First-principles data

At the RPBE level, diffusion of the pair of substitutional Ag and a vacancy on Ni sites along the Σ5 (310)[001] symmetric tilt grain boundary in CsCl-type NiAl (remark: not checked against measurements) shows a segregation energy relative to the same defect in bulk NiAl (negative = favourable) of -1.44 eV.